Tl2PtF6 (Fm-3m) by HSE06 -> magnetic moment 0.0 μB per atom
LaPt2B (P6_222) by r2SCAN -> magnetic moment 0.0 μB per atom
NaLaTe4 (P4/nbm) by r²SCAN+rVV10 -> magnetic moment 0.0 μB per atom
CoTcI6 (R3) by r²SCAN+U+rVV10 (remark: the magnetic order is undecided) -> magnetic moment 0.0 μB per atom
CsCuO2 (Fd-3m) by r²SCAN+rVV10 -> magnetic moment 0.0 μB per atom
Tl2BeSe4 (I-42m) by r²SCAN+rVV10 -> magnetic moment 0.0 μB per atom
MgCd2WO6 (I4/m) by HSEsol -> magnetic moment 0.0 μB per atom
sodium tetraiodoaluminate (NaAlI4) (Pnma) by r²SCAN+rVV10 -> magnetic moment 0.0 μB per atom
CoVO4 (Imma) by r²SCAN+U -> magnetic moment 0.0 μB per atom
Sr3NiRu2O9 (P-3c1) by HSE06 -> magnetic moment 0.0 μB per atom
ScO2H (R-3m) by PBE -> magnetic moment 0.0 μB per atom
Li3Ni4Zn5Ga4 (P-43m) by r2SCAN -> magnetic moment 0.0 μB per atom